First-principles data

Within hybrid DFT (HSE06), a S-on-Se substitution in tetragonal Cu2SiSe4 (space group No. 121) (sublattice concentration 1/20) is found to have a density of states within about 0.4 eV of the Fermi level of 0.591 states/eV per atom.